According to r2SCAN, SrCu2GaSi (Imm2) has an interband part of Im ε(ω) at a photon energy of 3 eV of 11 and an interband part of Im ε(ω) at a photon energy of 5 eV of 6.6.
According to r2SCAN, ErPdP (Pnma) has an interband part of Im ε(ω) at a photon energy of 3 eV of 16 and an interband part of Im ε(ω) at a photon energy of 5 eV of 8.3.
According to r2SCAN, Au2Zn3 (P-3m1) has an interband part of Im ε(ω) at a photon energy of 0.5 eV of 24, an interband part of Im ε(ω) at a photon energy of 0.75 eV of 27, an interband part of Im ε(ω) at a photon energy of 1 eV of 23, an interband part of Im ε(ω) at a photon energy of 1.25 eV of 13, an interband part of Im ε(ω) at a photon energy of 1.5 eV of 10 and an interband part of Im ε(ω) at a photon energy of 2 eV of 18.
According to r2SCAN, Ni2GaGe3 (C2221) has an interband part of Im ε(ω) at a photon energy of 3 eV of 19 and an interband part of Im ε(ω) at a photon energy of 5 eV of 12.
At the r2SCAN level, Ti2TaAuC (P4/mmm) shows an interband part of Im ε(ω) at a photon energy of 3 eV of 11 and an interband part of Im ε(ω) at a photon energy of 5 eV of 10.
According to r2SCAN, Ba2CaPt4In3 (P-4m2) has an interband part of Im ε(ω) at a photon energy of 3 eV of 9.3 and an interband part of Im ε(ω) at a photon energy of 5 eV of 5.3.
At the r2SCAN level, Pd8GaSi2 (C2/m) shows an interband part of Im ε(ω) at a photon energy of 3 eV of 11 and an interband part of Im ε(ω) at a photon energy of 5 eV of 5.9.
At the r2SCAN level, SrY2Ni4Ga2 (C2/m) shows an interband part of Im ε(ω) at a photon energy of 3 eV of 9.8 and an interband part of Im ε(ω) at a photon energy of 5 eV of 5.5.